Relaxed structures from a DFT study of an N vacancy near the interface of HfO2 on GaN(0001)

They can include metastable forms and reference structures, such as a clean host or a free molecule. Learned potentials proposed many of the starting structures, and made any amorphous part.

A periodic cell (Ga150H8Hf72N149O146, charge +1), relaxed in HSE06:
525
Lattice="11.037 11.47 0 -11.92 11.47 0 0.3635 -0.1144 23.3649" pbc="T T T"
N -2.525 2.603 0.093
N 2.57 3.978 0.121
N -6.587 6.388 0.129
N 4.892 6.388 0.127
N -1.226 7.871 0.105
N -10.483 10.253 0.118
N 0.996 10.253 0.127
N -5.198 11.892 0.089
N 6.28 11.893 0.087
N -2.967 14.071 0.093
N -6.141 14.849 0.087
N 5.337 14.85 0.088
N 2.128 15.445 0.119
N 1.396 18.494 0.147
N -1.669 19.342 0.099
N 0.573 1.591 0.196
N -0.5 4.723 0.165
N 1.84 7.026 0.155
N -4.478 8.636 0.215
N 7 8.636 0.21
N -7.312 9.346 0.223
N 4.167 9.346 0.226
N 0.13 13.058 0.201
N -0.941 16.191 0.158
N -3.469 5.638 0.28
N -2.146 10.924 0.341
N 9.332 10.927 0.334
N -3.91 17.107 0.276
N -8.252 12.449 0.37
N 3.227 12.449 0.373
Ga 4.375 4.571 0.721
Ga 0.557 8.428 0.699
Ga -2.66 9.075 0.725
Ga 3.931 16.042 0.723
Ga 0.114 19.899 0.704
Ga -3.1 20.547 0.724
Ga -0.743 2.91 0.826
Ga -3.931 3.788 0.783
Ga 1.263 5.261 0.803
Ga -1.643 6.108 0.829
Ga -5.637 10.078 0.847
Ga 5.843 10.079 0.844
Ga -8.681 10.597 0.769
Ga 2.8 10.597 0.767
Ga -3.435 12.315 0.79
Ga 8.045 12.315 0.789
Ga -1.185 14.381 0.827
Ga -4.371 15.258 0.782
Ga 0.821 16.731 0.803
Ga -2.084 17.578 0.827
Ga -4.848 6.861 0.95
Ga 3.559 7.61 0.895
Ga -6.527 13.097 0.872
Ga 4.952 13.098 0.872
Ga -9.672 13.671 0.902
Ga 1.806 13.672 0.903
Ga -5.287 18.331 0.947
Ga 3.112 19.079 0.897
Ga -11.812 11.386 0.991
Ga -0.335 11.387 0.995
N 4.445 4.576 2.724
N 0.515 8.393 2.719
N -2.594 9.135 2.735
N 4.003 16.046 2.725
N 0.073 19.863 2.709
N -3.036 20.606 2.726
N -0.799 3.003 2.797
N -3.901 3.817 2.759
N 1.358 5.318 2.772
N -1.7 6.104 2.791
N 3.579 7.622 2.827
N -5.65 9.976 2.803
N 5.829 9.977 2.8
N -8.747 10.668 2.763
N 2.732 10.668 2.768
N -3.45 12.233 2.759
N 8.029 12.233 2.756
N -6.539 13.012 2.806
N 4.94 13.012 2.806
N -9.65 13.729 2.838
N 1.829 13.728 2.84
N -1.241 14.472 2.797
N -4.344 15.286 2.757
N 0.916 16.788 2.767
N -2.142 17.572 2.783
N 3.137 19.092 2.824
N -4.812 6.857 2.855
N -0.372 11.414 2.897
N -5.254 18.327 2.852
N -0.814 22.885 2.888
Ga -2.576 2.535 3.409
Ga 2.7 4.058 3.403
Ga -0.394 4.798 3.41
Ga -3.46 5.588 3.429
Ga 4.893 6.333 3.427
Ga 1.801 7.102 3.385
Ga -1.253 7.895 3.373
Ga -4.349 8.666 3.412
Ga 7.135 8.666 3.41
Ga -7.421 9.419 3.405
Ga 4.064 9.42 3.4
Ga -10.495 10.138 3.425
Ga 0.987 10.143 3.412
Ga -2.171 10.914 3.411
Ga 9.311 10.912 3.411
Ga -5.208 11.744 3.429
Ga 6.274 11.745 3.427
Ga -8.309 12.449 3.407
Ga 3.172 12.453 3.406
Ga -3.018 14.007 3.41
Ga -6.122 14.806 3.393
Ga 5.356 14.807 3.393
Ga 2.256 15.532 3.404
Ga -0.835 16.273 3.413
Ga -3.898 17.059 3.428
Ga 4.446 17.805 3.43
Ga 1.355 18.575 3.4
Ga -1.694 19.365 3.382
Ga 0.506 1.746 3.464
Ga 0.065 13.221 3.464
N 0.5 1.761 5.405
N 2.706 4.068 5.366
N -0.386 4.818 5.378
N -3.461 5.595 5.385
N 4.911 6.355 5.377
N 1.816 7.113 5.377
N -1.251 7.888 5.379
N -4.341 8.648 5.373
N 7.134 8.648 5.368
N -7.428 9.405 5.365
N 4.051 9.406 5.362
N 0.958 10.158 5.395
N -2.153 10.925 5.37
N 9.327 10.926 5.367
N -5.216 11.709 5.373
N 6.264 11.71 5.371
N -8.316 12.461 5.36
N 3.163 12.459 5.361
N 0.058 13.227 5.408
N -3.02 13.996 5.376
N 8.46 13.998 5.376
N -6.114 14.781 5.351
N 5.366 14.781 5.351
N 2.266 15.534 5.366
N -0.827 16.286 5.378
N -3.907 17.063 5.381
N 4.472 17.824 5.378
N 1.373 18.58 5.365
N -1.702 19.354 5.355
N 0.515 21.628 5.381
Ga 0.507 8.384 5.947
Ga 2.278 2.268 5.979
Ga -0.818 3.037 6.029
Ga 4.478 4.572 5.988
Ga 1.375 5.323 6.003
Ga -1.697 6.096 6.005
Ga -4.8 6.87 6.006
Ga 6.682 6.871 6.004
Ga 3.595 7.633 5.992
Ga 8.895 9.149 6.02
Ga -2.59 9.156 6.018
Ga -5.669 9.922 5.998
Ga 5.817 9.922 5.996
Ga -8.754 10.675 5.995
Ga 2.739 10.678 5.989
Ga -0.39 11.441 5.99
Ga 11.097 11.434 5.994
Ga -3.459 12.211 6.012
Ga 8.025 12.207 6.012
Ga -6.547 12.983 5.968
Ga 4.936 12.983 5.967
Ga 1.837 13.74 5.979
Ga -1.261 14.513 6.03
Ga -4.345 15.276 5.994
Ga 7.134 15.273 5.993
Ga 4.034 16.043 5.99
Ga 0.936 16.802 6.007
Ga -2.139 17.575 6.009
Ga 3.14 19.098 5.998
Ga 0.054 19.85 6.016
N 2.277 2.281 7.925
N 4.484 4.577 7.932
N -5.669 9.912 7.949
N 5.802 9.912 7.947
N -8.76 10.68 7.943
N 2.711 10.662 7.938
N -0.38 11.425 7.946
N 11.095 11.454 7.948
N -6.536 12.967 7.909
N 4.94 12.961 7.908
N 1.837 13.734 7.925
N -4.337 15.269 7.947
N 7.146 15.271 7.947
N 4.047 16.04 7.934
N -0.808 3.052 8.004
N 1.367 5.36 7.971
N -1.691 6.11 7.973
N -4.799 6.875 7.969
N 6.667 6.876 7.967
N 3.559 7.637 7.955
N -2.568 9.153 7.98
N 8.892 9.155 7.978
N -3.45 12.19 7.967
N 8.026 12.194 7.965
N -1.249 14.506 8.005
N 0.937 16.8 7.975
N -2.147 17.569 7.974
N 3.139 19.097 7.961
N 0.045 19.852 7.975
Ga 2.728 4.055 8.543
Ga -8.303 12.475 8.534
Ga 3.177 12.475 8.536
Ga -6.115 14.746 8.533
Ga 5.364 14.743 8.532
Ga 2.285 15.518 8.543
Ga 0.532 1.749 8.591
Ga -0.384 4.84 8.643
Ga -3.487 5.59 8.586
Ga 4.901 6.354 8.594
Ga 1.81 7.138 8.598
Ga -4.363 8.659 8.637
Ga 7.127 8.662 8.632
Ga -7.436 9.41 8.593
Ga 4.053 9.411 8.596
Ga 0.952 10.188 8.562
Ga -2.129 10.933 8.644
Ga 9.355 10.927 8.635
Ga -5.232 11.689 8.584
Ga 6.251 11.686 8.583
Ga 0.094 13.218 8.592
Ga -3.032 13.975 8.582
Ga 8.45 13.973 8.581
Ga -0.827 16.314 8.636
Ga -3.921 17.066 8.582
Ga 4.461 17.825 8.594
Ga 1.377 18.59 8.604
Ga -1.724 19.35 8.642
Ga 0.5 21.652 8.56
Ga -1.339 7.861 8.674
N 2.757 4.042 10.475
N -3.498 5.587 10.531
N -7.449 9.416 10.547
N 4.029 9.415 10.544
N 0.933 10.184 10.48
N -5.223 11.671 10.527
N 6.256 11.67 10.526
N -8.281 12.482 10.457
N 3.196 12.474 10.455
N 8.448 13.953 10.55
N -6.109 14.726 10.457
N 5.371 14.723 10.457
N 2.319 15.503 10.479
N -3.946 17.057 10.531
N 0.494 21.667 10.495
N 0.563 1.765 10.562
N -0.377 4.855 10.645
N 4.871 6.357 10.555
N 1.788 7.127 10.564
N -1.284 7.88 10.597
N -4.36 8.675 10.586
N 7.113 8.675 10.583
N -2.103 10.934 10.6
N 9.377 10.935 10.598
N 0.121 13.226 10.559
N -3.032 13.951 10.55
N -0.819 16.321 10.645
N 4.438 17.824 10.558
N 1.356 18.585 10.586
N -1.733 19.349 10.599
Ga 2.365 2.269 11.122
Ga -0.808 3.021 11.069
Ga 4.521 4.528 11.115
Ga 1.463 5.279 11.129
Ga -4.814 6.89 11.148
Ga 6.665 6.893 11.143
Ga 0.47 8.448 11.13
Ga -8.774 10.72 11.08
Ga 2.713 10.717 11.082
Ga 1.924 13.735 11.125
Ga -1.25 14.494 11.066
Ga -4.375 15.255 11.051
Ga 7.104 15.251 11.051
Ga 4.08 15.996 11.116
Ga 1.023 16.748 11.13
Ga 0.027 19.919 11.115
Ga 3.566 7.658 11.188
Ga 11.138 11.448 11.248
Ga -3.485 12.141 11.167
Ga 7.999 12.137 11.163
Ga -6.529 12.962 11.159
Ga 4.952 12.959 11.157
Ga 3.121 19.125 11.188
Ga -1.777 6.107 11.302
Ga -2.608 9.166 11.341
Ga 8.879 9.158 11.334
Ga -5.712 9.941 11.267
Ga 5.774 9.939 11.266
Ga -0.347 11.451 11.251
Ga -2.22 17.59 11.293
O -0.887 2.791 12.916
O 2.049 5.282 12.932
H -2.599 9.232 12.893
H 8.851 9.251 12.889
O -8.979 11.033 12.861
O 2.492 11.024 12.857
O -1.329 14.247 12.912
O -4.411 15.148 12.92
O 7.072 15.153 12.917
O -7.132 15.694 12.938
O 4.35 15.69 12.941
O 1.611 16.74 12.941
O 2.492 2.403 13.013
O -5.07 6.886 12.986
O 6.398 6.89 12.982
O 0.627 8.624 12.986
O -6.559 12.742 12.958
O 4.913 12.74 12.955
O 2.048 13.86 13.014
O 0.193 20.099 12.987
O 0.331 0.087 13.117
O -2.202 6.257 13.066
O 3.385 7.863 13.064
O -5.832 9.916 13.124
O 5.638 9.918 13.122
O -0.112 11.549 13.112
O -3.614 12.074 13.085
O 7.859 12.081 13.083
O -2.657 17.71 13.066
O 2.952 19.333 13.071
Hf 1.53 7.048 13.9
Hf -3.111 13.936 13.896
Hf 8.37 13.938 13.898
Hf 1.093 18.519 13.89
Hf 0.692 1.934 13.981
Hf 0.247 13.402 13.986
Hf -5.053 5.09 14.089
Hf -5.493 16.566 14.086
Hf -6.339 8.035 14.182
Hf 5.135 8.038 14.18
Hf -8.005 12.296 14.167
Hf 3.47 12.295 14.166
Hf 3.333 4.341 14.331
Hf -10.254 10.205 14.33
Hf 1.224 10.204 14.338
Hf 2.892 15.813 14.332
O 4.697 6.032 14.608
Hf -4.603 11.086 14.62
Hf 6.876 11.086 14.616
O 4.257 17.5 14.608
O -0.04 5.991 14.69
O -0.479 17.462 14.688
O -2.496 4.099 15.045
Hf -2.05 6.192 15.009
O -4.667 9.01 14.982
O 6.806 9.01 14.981
O -2.929 15.564 15.044
Hf -2.489 17.659 15.003
O -10.044 12.284 15.144
O 1.429 12.272 15.14
O 1.475 3.42 15.191
O -8.402 10.459 15.166
O 3.08 10.457 15.161
O 1.034 14.884 15.195
O -1.022 1.839 15.358
O 2.415 5.915 15.419
O -1.463 13.304 15.358
O -7.952 14.005 15.446
O 3.524 13.998 15.447
O 1.973 17.385 15.421
O 1.444 8.294 15.471
O -6.357 11.855 15.547
O 5.123 11.854 15.544
O -4.183 13.173 15.494
O 7.296 13.176 15.496
O 1.003 19.76 15.47
O -4.048 6.289 15.555
O -4.488 17.756 15.553
O -0.157 10.167 15.799
O -5.9 15.557 15.775
O 5.576 15.556 15.777
O -0.595 21.641 15.794
O -2.942 10.738 15.871
O 8.536 10.74 15.866
O -7.194 8.38 16.103
O 4.281 8.379 16.103
O -1.792 7.945 16.226
O -2.233 19.417 16.219
Hf 0.696 4.954 16.329
Hf 0.255 16.426 16.329
Hf -3.642 8.87 16.663
Hf 7.838 8.872 16.659
Hf -1.206 11.653 16.68
Hf 10.275 11.656 16.676
Hf -5.903 13.692 16.698
Hf 5.574 13.69 16.698
Hf -2.103 3.146 16.893
O -1.501 5.274 16.854
Hf -7.293 10.384 16.857
Hf 4.187 10.383 16.857
Hf -2.541 14.616 16.893
O -1.942 16.742 16.855
Hf 2.983 7.119 17.008
Hf -9.389 13.685 17.039
Hf 2.089 13.688 17.044
Hf 2.54 18.594 17.003
O -5.252 10.163 17.144
O 6.226 10.163 17.144
Hf -0.001 8.587 17.172
Hf -0.443 20.059 17.162
O 4.654 5.862 17.317
O 4.213 17.332 17.315
O 2.434 4.346 17.353
Hf -4.801 5.459 17.412
O 1.991 15.818 17.356
Hf -5.239 16.929 17.411
O 0.843 1.225 17.545
O 0.746 6.604 17.491
O 0.403 12.69 17.544
O 0.296 18.075 17.497
O -0.11 3.628 17.628
O -4.374 14.918 17.567
O 7.103 14.92 17.569
O -0.547 15.094 17.625
O -8.372 11.988 17.71
O 3.109 11.988 17.708
O -4.563 7.498 17.889
O 6.923 7.497 17.886
O 2.068 8.896 17.861
O 1.626 20.369 17.857
O -2.113 12.918 18.033
O 9.365 12.919 18.03
O -7.495 14.293 18.1
O 3.985 14.295 18.1
O -0.85 10.2 18.188
O -1.289 21.672 18.182
O 5.676 12.39 18.35
O -5.802 12.39 18.35
O -3.283 9.574 18.674
O 8.198 9.577 18.669
Hf 3.829 4.726 18.801
O -3.069 5.796 18.828
Hf 3.387 16.201 18.8
O -3.512 17.258 18.828
Hf -1.106 5.614 18.864
O -7.061 9.85 18.853
O 4.417 9.85 18.853
Hf -1.547 17.085 18.863
O 3.068 6.712 19.078
O -1.013 7.64 19.119
O 2.628 18.186 19.072
O -1.485 19.111 19.117
Hf 0.051 2.266 19.198
Hf -5.102 10.566 19.168
Hf 6.378 10.566 19.167
Hf -0.389 13.734 19.197
O -6.051 16.307 19.241
O 5.427 16.311 19.242
O 2.126 2.753 19.333
O 1.691 14.209 19.329
Hf -7.578 12.614 19.617
Hf 3.899 12.616 19.615
O -1.407 3.719 19.656
Hf -3.584 7.588 19.716
Hf -8.626 8.917 19.716
Hf 2.855 8.917 19.719
O -1.844 15.188 19.655
Hf -4.012 19.059 19.708
Hf 9.65 10.476 19.948
Hf -1.831 10.474 19.952
O -0.07 0.562 20.305
O -0.51 12.028 20.305
O -5.046 8.911 20.439
O 6.437 8.909 20.432
O -9.141 10.698 20.369
O 2.333 10.696 20.37
O -3.556 11.632 20.434
O 7.922 11.634 20.431
O -6.198 11.529 20.741
O 5.279 11.529 20.739
O -6.365 13.97 20.696
O 5.111 13.971 20.696
O 1.36 5.121 20.796
O 0.923 16.584 20.78
O 1.36 7.893 20.863
O 0.912 19.358 20.851
O 3.909 4.701 20.955
O -2.436 8.729 20.985
O 3.468 16.172 20.955
O -2.88 20.208 20.989
O -1.414 5.896 21.075
O -7.479 7.922 21.133
O 4.005 7.925 21.135
Hf -5.756 15.873 21.148
O -1.852 17.366 21.073
O -4.598 6.458 21.184
Hf 5.718 15.873 21.15
O -5.034 17.928 21.18
O -0.762 21.335 21.247
O 0.196 2.845 21.299
Hf -0.633 7.825 21.292
O -0.326 9.865 21.259
O -8.965 12.945 21.324
O 2.514 12.943 21.329
O -0.241 14.31 21.298
O -3.983 14.876 21.283
O 7.492 14.877 21.284
Hf -1.08 19.299 21.295
Hf 2.14 3.34 21.438
Hf 2.647 6.437 21.442
Hf 1.702 14.809 21.437
Hf 2.198 17.907 21.438
Hf -4.82 12.806 21.499
Hf 6.658 12.805 21.497
Hf -10.477 11.409 21.615
Hf 0.999 11.411 21.615
Hf -1.481 3.923 21.683
Hf -1.917 15.392 21.682
Hf -5.703 8.023 22.071
Hf 5.786 8.021 22.064
H -3.207 5.76 22.655
H -1.671 10.807 22.698
H 9.804 10.81 22.69
H -7.945 12.441 22.718
H 3.533 12.44 22.721
H -3.649 17.228 22.651
